Computed values

Q: What does r2SCAN + SOC give for Ag₂GeSeS₂ [Cmc2₁, orthorhombic] (remark: The undoped crystal's own electrons and holes change the coefficient by 10 μV/K or more up to 10¹⁹ per cm³ at 900 K, and the second set's often at heavier doping and lower temperature too. Those values hang on the gap, and on giving electrons and holes the same relaxation time. r2SCAN usually makes a gap too narrow. HSE06 gives these bands a gap of 1.45 eV)?
A: The Sa (undoped, 600 K) is -427 μV/K, the Sa (undoped, 900 K) is -311 μV/K, the b-axis Seebeck coefficient αb (undoped, T = 600 K) is -489 μV/K, the b-axis Seebeck coefficient αb (undoped, T = 900 K) is -330 μV/K, the Seebeck coefficient Sc of the undoped material at 600 K is -514 μV/K and the Seebeck coefficient Sc of the undoped material at 900 K is -340 μV/K.

Task: estimate the r2SCAN result for L12 Pt₃In [Pm-3m, cubic] (T/K = 600).
Answer: phonon frequency below which 50% of the heat is carried 54 cm-1 and phonon frequency below which 90% of the heat is carried 120 cm-1

Task: estimate the r2SCAN+U result for V₂SiO₅ [Fddd, orthorhombic] (T/K = 600).
Answer: heat-carrier mean free path (median) 7.5 nm, median phonon group velocity (heat-carrying modes) 4.0 km/s and median phonon lifetime (heat-carrying modes) 1.8 ps

Q: What does r2SCAN give for Ca5V3O12F [P-1] (at 300 K)?
A: The a-axis phonon thermal conductivity κph is 1.2 W/(m·K), the lattice thermal conductivity κl in the b direction is 1.1 W/(m·K) and the κL along c is 1.2 W/(m·K).

Q: What does r2SCAN+rVV10 give for potassium barium bromide (K₄BaBr₆) [Cmcm, orthorhombic]?
A: The dNN(K–Br) is 3.14 Å and the dNN(Ba–Br) is 3.18 Å.

Q: What does r2SCAN+rVV10 give for C₁₄H₁₀Li₂O₆ [P2₁/c, monoclinic]?
A: The specific heat at constant volume at 298 K is 1.15 kJ/(kg K).

Q: What does r2SCAN give for AuGeAs [C2]?
A: The average phonon frequency of the Au atoms is 104 cm-1, the average phonon frequency of the Ge atoms is 191 cm-1 and the average phonon frequency of the As atoms is 192 cm-1.

Q: What does r2SCAN+U and HSE06 give for argentojarosite (AgFe₃(SO₄)₂(OH)₆)?
A: The highest LO frequency of the IR-active modes is 3588 cm-1.